orthorhombic FeNi₅ (Cmmm, no. 65), (010) face, film thickness 10.4 Å by LDA (remark: doubtful) → spin polarisation near the Fermi level -66.79 %
tetragonal SrLaNiO₄ (I4mm, no. 107), (100) face, film thickness 9.5 Å by r2SCAN (remark: doubtful) → spin polarisation near the Fermi level 9.18 %
L21 MnRh₂Al, (110) face, film thickness 6.3 Å by PBEsol (remark: doubtful) → spin polarisation near the Fermi level 33.43 %
monoclinic Fe₂Hf₃Si₄ (C2/m, no. 12), neutral iron antisite on the silicon site (FeSi) (next to 1 Fe and 2 Si), supercell of 36 atoms by HISS → spin polarisation near the Fermi level -7.26 %, largest spin moment on one atom 2.626 μB
Mg7Au (Fm-3m), Mn substituting for Mg (next to 12 Mg), 1 in 56 by LDA → spin polarisation near the Fermi level -1.59 %, largest spin moment on one atom 3.097 μB
orthorhombic VPd₅ (Cmmm, no. 65), (100) face, film thickness 5.8 Å by LDA (remark: doubtful) → spin polarisation near the Fermi level 52.98 %
hexagonal GdH₃ (P3̄c1, no. 165), neutral hydrogen vacancy (VH) (9-fold site), supercell of 24 atoms by r2SCAN (remark: doubtful) → spin polarisation near the Fermi level 61.49 %
cubic Gd₄PdGa₁₂ (Im3̄m, no. 229), silicon atom occupying a gallium lattice site (SiGa) (9-fold site), 1 out of 24 by r2SCAN (remark: doubtful) → spin polarisation near the Fermi level -6.81 %, net spin moment of the cell 56.14 μB
Pd13Au3 (Amm2), Ni substituting for Pd (site 1 of 7), 1 in 26 by HSE06 (remark: doubtful) → spin polarisation near the Fermi level -65.52 %, net spin moment of the cell 10.52 μB
tetragonal HfFePdAl (I4̄m2, no. 119), neutral palladium vacancy (VPd), supercell of 32 atoms by r2SCAN (remark: doubtful: the run may have ended in a false, metastable or unconverged electronic or spin state) → spin polarisation near the Fermi level -2.69 %, net spin moment of the cell 1.35 μB, largest spin moment on one atom 2.704 μB
cubic Fr₂MoCl₆ (Fm3̄m, no. 225), neutral chlorine vacancy (VCl), supercell of 36 atoms by r2SCAN → spin polarisation near the Fermi level 99.99 %, net spin moment of the cell 9 μB, largest spin moment on one atom 1.910 μB
cubic CsFeF₃ by r2SCAN → spin polarisation near the Fermi level -100 %, largest spin moment on one atom 3.639 μB